Calculated properties

compound, system, method, remark, magnitude of the vacuum-level offset between the two faces [eV], "change in ionization potential relative to the bare film (from the bulk VBM, averaged over both surfaces) [eV]"
"slab model of the monoclinic HfO2 (001) surface (P21/c, free-standing, 6 cation layers)", "1 HF(ads) per side per cell, cell area 26 Å²", r2SCAN+rVV10, not checked against measurements; sensitive to the arrangement of H, 0.00, 0.09